Simulation summary

CaMgAgAuZn [C2221]
functional: r²SCAN
D(E) averaged from about 0.2 eV below to about 0.2 eV above E_F: 0.459 states/eV per atom

Fe2P-type Pd2Ge
functional: PBEsol
D(E) averaged from about 0.2 eV below to about 0.2 eV above E_F: 0.218 states/eV per atom

VCrB2 [Amm2], under 2.5 GPa
functional: GAM
D(E) averaged from about 0.2 eV below to about 0.2 eV above E_F: 0.529 states/eV per atom
Fermi-surface average of v_F: 3.592 10⁵ m/s

SrMgIn2Zn2 [P-3m1]
functional: PBEsol
D(E) averaged from about 0.2 eV below to about 0.2 eV above E_F: 0.399 states/eV per atom
ħω_p (directional average): 4.997 eV
bare in-plane plasma frequency ω_p,ab: 5.183 eV
unscreened plasma frequency along c: 4.602 eV
mean ρ_0 × λ over crystal directions: 15.67 10⁻¹⁶ Ω m²
ρ_0λ within the basal plane: 14.42 10⁻¹⁶ Ω m²